Computed values

Pb₂SSe (110) (P4/mmm, no. 123), 9.0-Å-thick slab / DFT (PBEsol) / γ_surf 0.29 J m⁻²
Ti₂N₂O (110) (Cmc2₁, no. 36), 15.4-Å-thick slab / DFT (PBE) (remark: doubtful: it includes the strain energy of another functional's geometry) / γ_surf 1.13 J m⁻²
Mo₂W (101̄0) (P3̄m1, no. 164), 15.3-Å-thick slab / r2SCAN meta-GGA (remark: doubtful: it includes the strain energy of another functional's geometry) / γ_surf 3.23 J m⁻²
delta′-NbN (101̄0) (P6₃/mmc, no. 194), 7.5-Å-thick slab / WC (remark: doubtful: it includes the strain energy of another functional's geometry) / γ_surf 2.41 J m⁻²
CdCaAsCl (P-6m2), (11-20) surface, 7.0 Å film / PET-MAD-S 1.6 (machine-learned potential) / γ_surf 0.29 J m⁻²
NiSi (010) (Pmmn, no. 59), 9.8-Å-thick slab / PET-OMAD-S (machine-learned potential) / γ_surf 1.87 J m⁻²
AgAuNi₂ (010) (C2/m, no. 12), 5.5-Å-thick slab / EAM (force field) / γ_surf 1.32 J m⁻²
LaCsNF (112̄0) (R3m, no. 160), 3.9-Å-thick slab / PET-MAD-S 1.6+D3(BJ) (machine-learned potential) / γ_surf 0.63 J m⁻²
CaBaSi₄ (110) (C222₁, no. 20), 6.5-Å-thick slab / DFT (PBE) (remark: doubtful: it includes the strain energy of another functional's geometry) / γ_surf 0.68 J m⁻²
NiCoGe₂ (010) (Pmn2₁, no. 31), 15.8-Å-thick slab / DFT (PBE) (remark: doubtful: it includes the strain energy of another functional's geometry) / γ_surf 2.07 J m⁻²
ScInN2 (C2/m), (010) surface, 8.2 Å film / DFT-LDA (remark: doubtful: it includes the strain energy of another functional's geometry) / γ_surf 2.41 J m⁻²
tetragonal BaFe2As2 (I4/mmm), (101) surface, 7.5 Å film / MACE-MPA-0 (machine-learned potential) / γ_surf 0.87 J m⁻²
NiCoSi₄ (110) (I4₁/amd, no. 141), 7.6-Å-thick slab / rev-vdW-DF2 (remark: doubtful: it includes the strain energy of another functional's geometry) / γ_surf 1.72 J m⁻²
ilmenite SnCdO₃ (0001), 19.7-Å-thick slab / MACE-MPA-0 (machine-learned potential) / γ_surf 0.63 J m⁻²
SnO₂ (0001) (P3₂21, no. 154), 10.4-Å-thick slab / r2SCAN meta-GGA / γ_surf 0.71 J m⁻²
Ni₂Fe (001) (I4/mmm, no. 139), 21.2-Å-thick slab / DFT (PBE) / γ_surf 2.11 J m⁻²
CoNiCu (I4mm), (100) surface, 3.7 Å film / EAM (force field) / γ_surf 2.04 J m⁻²
body-centered cubic Nb (111), 17.9-Å-thick slab / RPBE (remark: doubtful: it includes the strain energy of another functional's geometry) / γ_surf 2.28 J m⁻² [experiment: Nb (Im-3m): mean surface energy 2.1 J/m² (high temperature, printed temperature unit doubtful)]
Cd₃SSe₂ (010) (Imm2, no. 44), 12.7-Å-thick slab / DFT (PBE) / γ_surf 0.27 J m⁻²
Sb4Se3Te3 (C2/m), (010) surface, 6.2 Å film / PBEsol+D3 (remark: doubtful: it includes the strain energy of another functional's geometry) / γ_surf 0.66 J m⁻²
Ni₂Pt₂Co (010) (Imm2, no. 44), 7.2-Å-thick slab / DFT (PBEsol) / γ_surf 2.42 J m⁻²
bcc Au (110), 11.5-Å-thick slab / optB88-vdW / γ_surf 1.31 J m⁻² [experiment: Au (Fm-3m): mean surface energy 1.41 J/m² (at melting point, in vacuum, zero creep)]
NbTiO₄ (100) (Cmmm, no. 65), 6.6-Å-thick slab / DFT-LDA (remark: doubtful: it includes the strain energy of another functional's geometry) / γ_surf 0.94 J m⁻²
Zn₃S₂Se (010) (Imm2, no. 44), 11.6-Å-thick slab / DFT (PBEsol) / γ_surf 0.53 J m⁻²